Zr₁₁VO₂₄ in Pmm2; PBE; maximum distance from O to its first-shell neighbors: 2.648 Å
HgTe in P3221, -2% biaxial strain in the (0001) plane; PBE; directionally averaged hole effective mass (harmonic mean): 0.636 m_0; E_strained − E_unstrained: 1.623 meV atom⁻¹; mean biaxial stress (tension positive): -0.402 GPa [experimental value: unstrained HgTe (zinc blende, F-43m): hole mass = 0.42 m_e (single value)]